Calculated properties

Within GGA-PBE, the (100) surface of Zr2Au in I4/mmm (8.3 Å film) is found to have a work function of 3.4 eV.

Within LDA, the ordered AlP0.6As0.4 (11-20) surface in #160 (film 4.0 angstroms in thickness) is found to have an electron affinity of 3.8 eV.

Within GGA-PBE, the HfTaSi2 (11-20) surface in #166 (film 3.7 angstroms in thickness) is found to have a work function of 4.4 eV.

Within GGA-PBEsol, the neutral Na_i defect in ordered NaCl0.5Br0.5 in #166 (28-atom host supercell, chemical potentials taken from the elemental phases) (remark: doubtful: it includes the strain energy of another functional's geometry) is found to have a defect formation energy of 2.0 eV.

the TaIrSi2 (010) surface in #31 (film 11.2 angstroms in thickness) was studied in PET-MAD-S 1.6 (machine-learned potential), where its surface energy equals 1.9 J/m2.

Within PET-MAD-S 1.6 (machine-learned potential), SnGeSc2Te5 in #8 is found to have a volume of 31 Å³/atom.

Within revPBE, the neutral V_Be defect in KBBF (KBe2BO3F2) (supercell of 36 atoms) is found to have a net spin moment of the cell of 2 μB and a largest spin moment on one atom of 0.254 μB.

VSnO4 in #65 was studied in LDA, where its density of states within about 0.4 eV of the Fermi level equals 0.391 states/eV per atom, its spin polarisation near the Fermi level equals 95.92 % and its largest spin moment on one atom equals 0.983 μB.

ordered Li9Si2.5Ge1.5 in #156 was studied in PET-OMat-S (machine-learned potential), where its energy of formation equals -0.3 eV/atom.

Within MACE-MPA-0+D3(BJ) (machine-learned potential), the neutral V_N defect (site 1 of 8) in ordered Ge0.5Si2.5N4 in #6 (28-atom host supercell, chemical potentials taken from the elemental phases) is found to have a defect formation energy of 3.8 eV.

A neutral P vacancy (site 3 of 3) in In5P3Sb2 in Cm (30-atom cell, from the pure elements) was studied in GGA-PBEsol, where its defect formation energy equals 2.3 eV.

Within GGA-PBEsol, TiTaRu2 in #225 is found to have a mean Fermi velocity of 3.550 10⁵ m/s.

The neutral V_Se defect (next to 3 Cu and 1 Zn) in CuZnSe2 in #160 (28-atom host supercell, chemical potentials taken from the elemental phases) was studied in PET-OMat-S (machine-learned potential), where its defect formation energy equals 1.1 eV.

Within GGA-PBEsol, the As_N defect in Ti4BNS2 in #164 (on 1 of 4 sublattice sites) is found to have a substitution energy of 3.5 eV.

Pb3Cd2S3Te2 in #8 was studied in HSE06@PBE, where its theoretical widest gap near the Fermi level equals 0.921 eV and its theoretical gap between filled and empty levels equals 0.921 eV.

Within HSEsol, a sheet of PtS2 in P-3m1 (3 layers) is found to have an electron affinity of 4.8 eV.